Formula & Symmetry & Case & Method & Cell volume per atom [Å^3/atom] \\
\hline
Hf$_6$Co$_4$Cu$_5$Au & Amm2 & uniaxial [001] strain of -2.4% & r2SCAN+rVV10 & 15.2 \\
LaScCu2O4 & P-3m1 & - & HSE06 & 15.6 \\